{"formula": "one adsorbed Ir atom at a B-type step (triangular microfacet) of Ir(111) with an alternating Ir–Sn step edge", "xc": "transition-state theory on r²SCAN+rVV10", "remark": "this method missed its lab check on barriers; the search for paths was incomplete; the adatom is metastable, as it's lower once it enters or rearranges the surface; a saddle lies slightly off the traced path; the program warned about an electronic state; the added element's arrangement is assumed; the prefactor is assumed, and may be tenfold off", "exchange rate per path for step descent at 25 °C [s⁻¹]": 1.5e+07, "exchange rate per path for step descent at 100 °C [s⁻¹]": 1.6e+08, "exchange rate per path for step descent at 250 °C [s⁻¹]": 2.5e+09, "exchange rate per path for step descent at 400 °C [s⁻¹]": 1.1e+10}
{"formula": "single Cu adatom at an Ru-substituted close-packed step of Cu(100), with every second edge atom replaced by Ru", "xc": "transition-state theory on PBEsol", "remark": "the same calculation in r2SCAN+rVV10 missed its lab check on barriers; the added element's arrangement is assumed; the prefactor is assumed, and may be tenfold off", "exchange rate per path for step descent at 25 °C [s⁻¹]": 83000, "exchange rate per path for step descent at 100 °C [s⁻¹]": 2.9e+06, "exchange rate per path for step descent at 250 °C [s⁻¹]": 1.6e+08, "exchange rate per path for step descent at 400 °C [s⁻¹]": 1.5e+09}